| Crystal | Symmetry | Theory | Plasma frequency [eV] | Rms Fermi velocity [×10⁵ m/s] | Resistivity times mean free path [×10⁻¹⁶ Ω m²] | Lowest plasma frequency [eV] | Highest plasma frequency [eV] | Resistivity times mean free path along best axis [×10⁻¹⁶ Ω m²] |
|---|---|---|---|---|---|---|---|---|
| Mg6ZnGa | I4/mmm | r²SCAN | 7.58 | 11.0 | 9.78 | 7.48 | 7.78 | 9.19 |
| FrTlH | R-3m | r2SCAN+rVV10 | 0.49 | 2.22 | 533 | 0.12 | 0.59 | 370 |
| CuReCl6 | #12 | r2SCAN+rVV10 | 0.66 | 1.32 | 159 | 0.43 | 0.91 | 91.1 |
| Ag6AsCl12 | #148 | r2SCAN+rVV10 | 1.26 | 2.09 | 67.1 | 0.22 | 1.53 | 45.3 |
| Ba2NiRhGa6 | #166 | r²SCAN | 2.25 | 3.26 | 34.8 | 2.10 | 2.32 | 34.3 |
| Sc5Mg2Ni2Pd | #127 | r²SCAN | 2.69 | 2.84 | 22.2 | 2.12 | 3.55 | 15.8 |
| Ba2Mo2N5 | #12 | r²SCAN | 1.64 | 3.91 | 71.8 | 0.18 | 2.77 | 25.1 |
| LaIrAs | #194 | r²SCAN | 4.45 | 4.15 | 11.8 | 3.15 | 4.98 | 10.2 |